tetragonal GeO2 (Pnnm starting model) was studied in GW (G0W0@PBE), where its calculated energy band gap equals 3.61 eV. Measurements on it find a band gap of 4.6 eV (rutile).